formula; symmetry; functional; modulus of elasticity in shear [GPa]; elastic modulus [GPa]
Al3LaC3; P63/mmc; r2SCAN; 124; 292